First-principles data

According to PBEsol, Si: the Si(001) surface with 1 Al and 2 O added, structure 8b07bf has an energy referenced to the starting point of -2.17 eV.